When ZrCoAl5 [No. 123] is calculated with r2SCAN meta-GGA, the electron-phonon resistivity at 300 K is 9.5 micro-ohm cm. We ran r2SCAN meta-GGA on NaLi2F3 [No. 139] and found that its lowest optical phonon frequency at Γ (imaginary shown as negative) is -57.38 1/cm, its average electronic part of the relative permittivity is 1.858, its n_avg (long-wavelength limit, mean over directions) is 1.363 and its Δn (ne − no) is 0.004.